Formula  Space group  Case  Theory  Result
bismuth tantalate  P2/c  temperature: 300  Boltzmann equation in PET-OMAD (on a structure that the potential relaxed and DFT didn't)  Tr(κL)/3 at 300 K (BTE, ML interatomic potential) 2.60 W m-1 K-1; BTE-calculated κ_latt in the direction of easiest heat flow at 300 K (ML interatomic potential) 3.30 W m-1 K-1; lattice thermal conductivity along the least conductive direction at 300 K (BTE, machine-learned potential) 1.90 W m-1 K-1; anisotropy factor κ_lat(max)/κ_lat(min) at T = 300 K from the BTE with MLIP force constants 1.70; average isotopically pure lattice thermal conductivity at 300 K (BTE, machine-learning potential) 2.60 W m-1 K-1; mean relative phonon linewidth at 300 K (BTE, machine-learning potential) 4.1 %
lithium tungsten oxide (LiW4O8)  P-4  -  DFT (r2SCAN)  theoretical density 10.62 g cm⁻³; ΔE vs. competing phases 188 meV atom⁻¹; cohesive energy Ec 6.24 eV per atom; density of states at the Fermi energy 0.17 per eV per atom
zinc beryllium selenide (ZnBe4Se5)  R3m  -  DFT (r2SCAN)  ΔE vs. competing phases 33 meV atom⁻¹
WO2(SO4)  Pc  -  r2SCAN+D4  formation energy from the elements -1.74 eV per atom
barium silicide (BaSi6)  C2/m  -  r2SCAN+rVV10  theoretical E_gap 0.00 eV
HgAlS2  C2/m  -  r2SCAN+rVV10  volume 23.2 Å^3/atom
Lu-Ni-Pb compound Lu2NiPb6  Fm-3m  -  a learned potential, which relaxed it where DFT didn't  MLIP-optimized volume 26.33 Å^3/atom; MLIP formation energy of the MLIP-relaxed structure -0.044 eV per atom; MLIP E_hull (MLIP-relaxed structure) 245 meV atom⁻¹
cesium silver telluride (CsAgTe)  P2_13  -  r2SCAN+rVV10  theoretical E_gap 1.51 eV